Simulation summary

Formula & Symmetry & System & lab value & Method & Remark & EA [eV] \\
\hline
Mo2VSe6 & Cm & sheet, 1 layer & - & rVV10 & - & 5.4 \\
rhombohedral SnGe3Se3Te(11-20) surface & #160 & 4.0 Å thin film & - & PBEsol & - & 4.0 \\
orthorhombic SnTeS4 & #31 & two-dimensional crystal, 1 monolayer & - & HISS & - & 5.0 \\
monoclinic TiSiO4 (titanium orthosilicate) & #14 & (0 0 1) facet, 9.5 Å thin film & - & optPBE-vdW & - & 4.5 \\
trigonal RaSr2S3(10-10) surface & #164 & 11.3 Å thin film & - & r2SCAN & - & 2.4 \\
CuPdBiSe3 & P212121 & (001) surface, 6.7 Å film & - & PBEsol & - & 4.7 \\
trigonal Mg2CdHgSe4(11-20) surface & #156 & 4.3 Å thin film & - & r2SCAN & - & 3.6 \\
ceria (cerium(IV) oxide) & #225 & (1 1 1) facet, 15.6 Å thin film & CeO2 (Fm-3m): electron affinity = 4 eV (from conduction band minimum versus vacuum) & TASK & - & 3.9 \\
monoclinic Rb4Au2O(0 1 0) surface & #12 & 8.7 Å thin film & - & HSE06 & - & 1.3 \\
orthorhombic BeCdSe2(1 0 0) surface & #31 & 11.7 Å thin film & - & HSE06 & - & 3.4 \\
orthorhombic FrNa2P(1 0 0) surface & #59 & 5.0 Å thin film & - & r²SCAN+D4 & - & 1.9 \\
tetragonal SrCu2SiS4(1 0 0) surface & #121 & 12.3 Å thin film & - & HSE06 & - & 3.0 \\
monoclinic InBr3 (indium tribromide) & #12 & two-dimensional crystal, 2-layer-thick film & - & BEEF-vdW & - & 5.0 \\
rhombohedral TiCl2 (titanium(II) chloride) & #160 & two-dimensional crystal, 1 monolayer & - & rVV10 & - & 3.6 \\
monoclinic RbLiCd3O4(0 1 0) surface & #8 & 3.7 Å thin film & - & PBEsol & - & 2.1 \\
MgPbS2 & C2/m & (100) surface, 14.0 Å film & - & PBEsol & - & 3.2 \\
cubic CdPo (cadmium polonide) & #216 & (1 1 0) facet, 11.8 Å thin film & - & PBEsol & - & 4.2 \\
tetragonal KIn2ClBr2(1 1 0) surface & #139 & 12.9 Å thin film & - & HSE06 & - & 2.2 \\
orthorhombic In5PAs4(1 0 0) surface & #44 & 8.6 Å thin film & - & WC & - & 3.9 \\
tetragonal In2AlN3(1 0 0) surface & #119 & 5.1 Å thin film & - & r2SCAN & - & 4.5 \\
trigonal RbKCd2As2(11-20) surface & #164 & 4.5 Å thin film & - & PBEsol & - & 1.5 \\
rhombohedral NaLuSe2(11-20) surface & #166 & 6.0 Å thin film & - & r2SCAN & - & 2.8 \\
tetragonal Fr2TaOCl5(1 0 0) surface & #107 & 10.6 Å thin film & - & r2SCAN & - & 4.0 \\
K2VCl3F & Immm & (010) surface, 12.2 Å film & - & LDA+U & not the ground state & 2.1 \\
monoclinic IrSbP(0 1 0) surface & #14 & 12.3 Å thin film & - & r2SCAN & - & 4.8 \\
LiLaAg2P2 & - & slab model of the (10-10) surface, with a thickness of about 15 Å, orientation given in the ordered crystal's own axes & - & mBEEF & - & 4.3 \\
rhombohedral In4AlN3P2(11-20) surface & #160 & 5.5 Å thin film & - & HISS+SOC & doubtful: this k-mesh is coarse for a metal & 4.1 \\
monoclinic B3NPAs(0 1 0) surface & #8 & 4.4 Å thin film & - & r²SCAN+D4 & - & 5.1 \\
monoclinic BeZnS2(11-20) surface & #8 & 7.2 Å thin film & - & PBEsol & - & 3.3 \\
KGeNO & Pca21 & (100) surface, 11.5 Å film & - & PBEsol & - & 2.5 \\
tetragonal BeAg2SnS4(1 0 0) surface & #82 & 14.1 Å thin film & - & HSE06 & - & 3.6 \\
rhombohedral Na4HgP2(11-20) surface & #166 & 12.4 Å thin film & - & PBEsol & - & 2.9 \\